Calculated properties

a free-standing (-111) film of 8 cation layers cut from monoclinic (P21/c) HfO2, with 4 × (O replaced by 2 F) on each face per 44 Å² cell by r2SCAN+rVV10 (remark: the same calculation in HSE06 missed its lab check; the k-mesh can miss a band edge) => ionisation energy I from bulk E$_{v}$ (mean of top and bottom faces) 9.98 eV
a free-standing (101) film of 7 cation layers cut from polar orthorhombic (Pca21) Hf0.5Zr0.5O2, polar axis c, Hf and Zr in alternate planes, bare by one-shot HSE06 on r2SCAN+rVV10 orbitals and geometries (remark: not checked against measurements; the k-mesh can miss a band edge) => ionization energy at the positive polar face 5.52 eV, ionisation energy at the polarisation's negative face 7.44 eV, EA of the positively polarized surface 1.48 eV, E$_{vac}$ − E$_{CBM}$ at the negative polar face 3.39 eV, calculated band gap (counting any surface states) 4.05 eV
substrate-free ZrO$_{2}$ film with a thickness of 6 cation layers, cut parallel to the (001) plane of the polar Pca21 crystal, polar c axis, Cl⁻ adsorption on the positive face and H⁺ adsorption on the negative face, 1 of each per 27 Å² surface cell by r2SCAN+rVV10 (remark: not checked against measurements; sensitive to the arrangement of H; the k-mesh can miss a band edge) => ionization energy at the positive polar face 6.77 eV, ionisation energy at the polarisation's negative face 6.45 eV, EA of the positively polarized surface 3.47 eV, E$_{vac}$ − E$_{CBM}$ at the negative polar face 3.15 eV, calculated band gap (counting any surface states) 3.30 eV